PBEsol with the coupling to phonons predicts that LiZrSiAs (space group P4/nmm) has a Sommerfeld coefficient of 1.92 mJ/(mol K²). r2SCAN+U gives Li2CoO3 (space group Fddd) a formation enthalpy of -1.7 eV atom⁻¹. an optimally tuned hybrid with spin-orbit coupling gives SrCa2Sb2 (space group P-3m1) a computed band gap of 2.0 eV. r2SCAN+rVV10 gives Sr2CdAs2 (space group Cmc2_1) a formation enthalpy of -1.2 eV atom⁻¹. hybrid DFT (HSE06) gives AlVO4 (space group Cmcm) a computed smallest valence-to-conduction band separation at the same k-point of 4.76 eV. hybrid DFT (HSE06) predicts that MgBe4S5 (space group P2_1) has a computed smallest valence-to-conduction band separation at the same k-point of 5.05 eV. DFT (r2SCAN) gives In2TeS (space group R-3m) a mass per unit volume of 6.18 g/cm^3, an energy relative to competing phases of 168 meV atom⁻¹, a cohesive energy per atom of 2.93 eV atom⁻¹ and a DOS at the Fermi level of 0.50 per eV per atom. DFT-PBE predicts that LuNiP (space group P-6m2) (wavelength: 633, thickness: 10) has a CIE 1976 a,b chroma of 28, a fraction of incident solar radiation absorbed by a flat surface of 51 %, a visible light transmittance of a 10 nm thick film of 43 % and a hyperbolic bandwidth of 0.00 eV.